Computed values

## N3≡Ga• dangling bond near the SiO2/Al0.25Ga0.75N polar-face interfaces, 0.6 Å into the Al0.25Ga0.75N from interface 1, the metal face, (0001), of Al0.25Ga0.75N against SiO2, total charge 0, reaction: among the atoms of Ga• + NH3, a step that breaks N-H and forms Ga-H
hybrid DFT (HSE06) results
remark: one path at one site in one model; not checked against measurements
EFS − EIS: 1.44 eV